Simulation summary

Task: estimate the HSE06 result for the (100) surface of RhAl8 intermetallic (space group I4/mmm) (8.4 Å film).
Answer: N(E) within ~0.2 eV of E_F 0.317 states/eV per atom